The band of the antisymmetric Si-O stretch of O bonded to C and Si (mixed with the O-C stretch of CH3 bonded to O; 2 modes per cell) at the reacting site after the step O-H* + Si(nPr)(OMe)3 → O-Si(OMe)3* + C3H8 on α-cristobalite SiO2(101) surface with 4.9 single silanol groups per nm² (1.6 nm² cell) was studied in rev-vdW-DF2 (remark: not checked against measurements; the product may have lower forms), where its infrared intensity (per cell, field normal to the surface) equals 24 km/mol.